Simulation summary

| formula | space group | method | bulk modulus K [GPa] | lab value |
|---|---|---|---|---|
| hcp rhenium | P63/mmc, hexagonal | PET-OMAD-S (machine-learned potential) | 331 | bulk modulus = 362.85 GPa (298 K) |
| B2 ZrRu | Pm-3m | AM05 | 199 | - |
| antifluorite beryllium carbide | - | PBEsol | 207 | - |
| vacancy-ordered double perovskite caesium hafnium iodide | - | PBEsol | 11 | - |
| NbCu | P63/mmc, hexagonal | PBEsol | 167 | - |
| HfZr2N3 | P-3m1 | r2SCAN | 267 | - |
| Ti2MoCN2 | I4/mmm, tetragonal | PBEsol | 316 | - |
| rock-salt calcium sulphide | Fm-3m, cubic | PBE | 57 | bulk modulus = 56.7 GPa (298 K, isothermal) |